crystal	case	method	remark	d_min(C_ads-Ta_surf) [Å]	d_min(H_ads-Ta_surf) [Å]	largest Hf-C bond length change upon adsorption [Å]	largest C-C bond length change upon adsorption [Å]	largest C-H bond length change upon adsorption [Å]
HfCp2Cl2 adsorbed on bare θ-TaN(0001), ending in Ta	coverage 1.12 per nm², intact	r2SCAN+rVV10	partly dissociated, with a bond stretched by over 18%; the surface is metastable, as it has a lower form; at best metastable, as a reacted form is lower in r2SCAN+rVV10	2.10	2.03	1.121	0.146	0.075